DFT results

With r²SCAN, we obtain for GaN in the NaCl (B1) structure containing 4.17% zinc and 2.08% tantalum on the metal sites (fully relaxed, single Ga45Zn2TaN48 SQS) (remark: the same calculation in r2SCAN+rVV10 missed its lab check) a relative energy (wurtzite phase = 0) of 886.1 meV per formula unit.